Calculated properties

Task: estimate the HSE06 configuration-coordinate curves, with band edges from PBE+U shifted to HSE06 result for the Ba-doped Ga$_{24}$In$_{12}$N$_{36}$ layer with a thickness of 10 nm.
Answer: activation energy for electron capture 0.109 eV

Q: What does DFT-r2SCAN give for C15 ScAl$_{2}$ in Fd$\bar{3}$m?
A: The total magnetic moment per atom is 0.0 Bohr magnetons per atom.

Q: What does r²SCAN+rVV10 give for RhPdAs in Pnma (spin-restricted)?
A: The average volume per atom is 15 Å³ per atom.

Task: estimate the DFT-HSE06 result for ThBeP$_{2}$ in I$\bar{4}$2d.
Answer: computed band-gap energy 0.0 eV